Calculated properties

crystal & case & functional & remark & reaction enthalpy at 298 K [eV] \\
\hline
reaction MoI4(g) + 4/3 BH3(g) → Mo(s) + 4/3 BI3(g) + 2 H2(g) & - & ωB97M-V with measured sublimation enthalpies & this method missed its lab check & -2.25 \\
the reaction Ru(cymene)(chd)(g) + 2 CH3CH2OH(g) → Ru(s) + C6H6(g) + 2 CH3CHO(g) + 5 C2H4(g) & chd: 1,3-cyclohexadiene, cymene: p-cymene & CCSD(T) with measured sublimation enthalpies & - & 3.77 \\